Computed values

crystal, symmetry, theory, formation energy [eV/atom]
Rb2LaBiTe3S, "Pm, No. 6", HSE, -1.2
Ge7Si, Cm, GGA-PBEsol, 0.0